DFT results

r2SCAN predicts that Li3As11 (space group Cm) has a ΔHf of -0.26 eV per atom.